Q: What does GGA-PBEsol give for Be8CoIrAl2 (space group P-4m2, tetragonal) (+0.5% uniaxial strain along [100])?
A: The hole effective mass m_h* harmonically averaged over directions is 0.314 m0, the E_strained − E_unstrained is 0.301 meV per atom and the uniaxial tensile stress (negative in compression) is 1.946 GPa.

Q: What does r2SCAN+D4 give for P4S9 (space group P21/c, monoclinic) (+2% uniaxial strain along [100]) (remark: doubtful)?
A: The hole effective mass m_h* harmonically averaged over directions is 3.619 m0.